First-principles data

Q: What does SG4 give for InAl3P2Sb2 in Cmm2, #35?
A: The calculated smallest direct gap is 0.449 eV.